ordered Ge0.5Si0.5S2 (I-4, no. 82)
functional: DFT (LDA)
volume: 21.4 Å³/atom